First-principles data

We ran HSE on a (0001) slab of InAu₃Sn₃ in No. 148 (11.9-Å-thick slab) and found that its density of states within about 0.2 eV of the Fermi level is 0.311 states/eV per atom. When a neutral phosphorus-site vacancy in Ba₅Al₅P in No. 187 (vs. pure elements, 44 atoms/cell) is calculated with r²SCAN+SOC, the formation energy is 2.9 eV. We ran r²SCAN+D4 on the (100) surface of In4GaAsSb4 in Imm2 (9.0 Å film) and found that its theoretical band gap is 0.8 eV. We ran GGA-PBEsol on the (101) surface of Zn2SiO4 in I-42m (12.1 Å film) and found that its surface energy is 0.7 J/m². We ran optB86b-vdW on Li₃Lu₃Se₅S in No. 8 (remark: doubtful: it includes the strain energy of another functional's geometry) and found that its energy of mixing from LiLuS2 and LiLuSe2 in the R-3m structure is 3.592 meV/atom. We ran GGA-PBEsol on the (11-20) surface of ScPt2Zn in P63/mmc (10.6 Å film) and found that its surface energy is 1.6 J/m². We ran r²SCAN on a palladium dopant on a copper site in SrCuBi in No. 194 (1 out of 8) and found that its lattice constant a is 4.626 Å, its lattice constant c is 9.009 Å, its mean distance from the doped site to its 3 nearest neighbours is 2.732 Å and its change in volume per atom is 0.376 %. When a (0001) slab of Mg₆IrPd₂ in No. 164 (8.5-Å-thick slab) is calculated with r²SCAN+SOC, the surface energy is 1.0 J/m². We ran HSE on a neutral Al vacancy in In5AlP5Sb in P3m1 (48-atom cell, from the pure elements) (remark: doubtful: it includes the strain energy of another functional's geometry) and found that its formation energy is 4.3 eV. When Cu₂Si in No. 129 is calculated with DFT-LDA, the density of states within about 0.4 eV of the Fermi level is 0.317 states/eV per atom. When a neutral vanadium-site vacancy (site 1 of 5) in V₁₂MnAl₃ in No. 47 (cell size N_atoms = 32) is calculated with SG4, the density of states within about 0.4 eV of the Fermi level is 1.231 states/eV per atom. We ran GGA-PBEsol on a (101) slab of Ti₃Cu₂ in No. 139 (12.0-Å-thick slab) and found that its work function is 3.7 eV.